First-principles data

Compound, Space group, Theory, Calculated VBM–CBM gap [eV]
triclinic Ti5Sc2O13, P-1, HSE06 hybrid DFT, 3.75